At the HSE06 (partly with r²SCAN force constants) + T-matrix and Boltzmann transport level, a B-on-Sb substitution in AlSb (charge state -2, free-carrier scattering neglected, defect concentration 1 × 10²⁰ cm⁻³) (remark: the same calculation in r2SCAN missed its lab check on dopants that give free carriers; the defect's scattering is probably a little low) shows an avg. phonon-defect relaxation rate 1/τ_def (f = 0.5 THz) of 0.059 ns⁻¹, an avg. phonon-defect relaxation rate 1/τ_def (f = 1 THz) of 1.1 ns⁻¹, an avg. phonon-defect relaxation rate 1/τ_def (f = 1.5 THz) of 7.4 ns⁻¹, an avg. phonon-defect relaxation rate 1/τ_def (f = 2 THz) of 36 ns⁻¹ and an avg. phonon-defect relaxation rate 1/τ_def (f = 3 THz) of 110 ns⁻¹.
At the HSE06 (partly with r²SCAN force constants) + T-matrix and Boltzmann transport level, a Nb-on-Ge substitution in zinc-blende GeSi (space group F-43m) (ordered approximant, q = -1 defect with 2 unpaired e⁻, 1E20 defects/cc, free-carrier scattering not included) (remark: the same calculation in r2SCAN missed its lab check on dopants that give free carriers; leaves out scattering by the defect's spin or reorientation; from a small supercell, whose images affect the defect strongly; the real, disordered material conducts heat much less well) shows an avg. phonon-defect relaxation rate 1/τ_def (f = 0.5 THz) of 0.037 ns⁻¹, an avg. phonon-defect relaxation rate 1/τ_def (f = 1 THz) of 0.63 ns⁻¹, an avg. phonon-defect relaxation rate 1/τ_def (f = 1.5 THz) of 4.0 ns⁻¹, an avg. phonon-defect relaxation rate 1/τ_def (f = 2 THz) of 25 ns⁻¹, an avg. phonon-defect relaxation rate 1/τ_def (f = 3 THz) of 140 ns⁻¹ and an avg. phonon-defect relaxation rate 1/τ_def (f = 4 THz) of 75 ns⁻¹.
At the PBEsol (partly with r²SCAN force constants) + T-matrix and Boltzmann transport level, the oxygen monovacancy (V_O) in β-Ga2O3 (space group C2/m) (threefold-coordinated O site with two tetrahedral Ga neighbors, +2 charge state, free-carrier scattering neglected, defect concentration 1×10²⁰ cm⁻³) (remark: the same calculation in r2SCAN missed its lab check on dopants that give free carriers; the defect's scattering is probably a little low; a lower structure may have been missed; this charge state may not be the stable one) shows an avg. phonon-defect relaxation rate 1/τ_def (f = 1.5 THz) of 4.3 ns⁻¹, an avg. phonon-defect relaxation rate 1/τ_def (f = 2 THz) of 59 ns⁻¹, an avg. phonon-defect relaxation rate 1/τ_def (f = 3 THz) of 81 ns⁻¹, an avg. phonon-defect relaxation rate 1/τ_def (f = 4 THz) of 110 ns⁻¹ and an avg. phonon-defect relaxation rate 1/τ_def (f = 6 THz) of 140 ns⁻¹.
At the PBEsol (partly with r²SCAN force constants) + T-matrix and Boltzmann transport level, a P-on-Mg substitution in MgO (charge state +1, free-carrier scattering neglected, defect concentration 1 × 10²⁰ cm⁻³) (remark: the same calculation in r2SCAN missed its lab check on dopants that give free carriers; the defect's scattering is probably a little low) shows an avg. phonon-defect relaxation rate 1/τ_def (f = 2 THz) of 0.61 ns⁻¹, an avg. phonon-defect relaxation rate 1/τ_def (f = 3 THz) of 3.1 ns⁻¹, an avg. phonon-defect relaxation rate 1/τ_def (f = 4 THz) of 10 ns⁻¹, an avg. phonon-defect relaxation rate 1/τ_def (f = 6 THz) of 110 ns⁻¹, an avg. phonon-defect relaxation rate 1/τ_def (f = 8 THz) of 140 ns⁻¹ and an avg. phonon-defect relaxation rate 1/τ_def (f = 12 THz) of 170 ns⁻¹.